Computed values

Formula & Space group & System & Functional & Result \\
\hline
TaMoS4 & Pc & - & PBEsol+DMFT & max. long-lived d moment (PM state) 0.138 Bohr magnetons; largest instantaneous d-shell magnetic moment 1.747 Bohr magnetons; quasiparticle mass renormalization 1.069 \\
GdFe5 & P6/mmm & neutral Fe vacancy (V(Fe)) (6-fold site), 36-atom cell & PBEsol+DMFT & max. long-lived d moment (PM state) 1.521 Bohr magnetons; largest instantaneous d-shell magnetic moment 2.234 Bohr magnetons \\
Fe6CoGe & P4/mmm & - & PBEsol+DMFT & max. long-lived d moment (PM state) 2.204 Bohr magnetons; largest instantaneous d-shell magnetic moment 2.523 Bohr magnetons \\
Mg2C & Fm-3m & Rh substituting for Mg, 6.25% Rh & PBEsol+DMFT & max. long-lived d moment (PM state) 0.083 Bohr magnetons; largest instantaneous d-shell magnetic moment 1.079 Bohr magnetons \\
Ni3Ge(1 0 0) surface & I4/mmm & 3.6 Å film & PBEsol+DMFT & max. long-lived d moment (PM state) 0.447 Bohr magnetons; largest instantaneous d-shell magnetic moment 1.013 Bohr magnetons; quasiparticle mass renormalization 2.112 \\
HCoOCl(11-20) surface & P63mc & 4.9 Å film & PBEsol+DMFT & max. long-lived d moment (PM state) 2.897 Bohr magnetons; largest instantaneous d-shell magnetic moment 2.916 Bohr magnetons \\
Mo2V2S7Se & P3m1 & neutral S vacancy (Vac(S)) (site 6 of 7), 36-atom cell & PBEsol+DMFT & max. long-lived d moment (PM state) 0.489 Bohr magnetons; largest instantaneous d-shell magnetic moment 1.833 Bohr magnetons \\
L12 titanium trialuminide & - & Fe substitutional on Ti (Fe(Ti)), 1 in 8 & PBEsol+DMFT & max. long-lived d moment (PM state) 1.680 Bohr magnetons; largest instantaneous d-shell magnetic moment 2.146 Bohr magnetons \\